First-principles data

At the r²SCAN level, Pt2As2O7 (space group Fd-3m) shows a nearest neighbours (Pt–O) of 1.99 Å and a nearest neighbours (As–O) of 2.16 Å.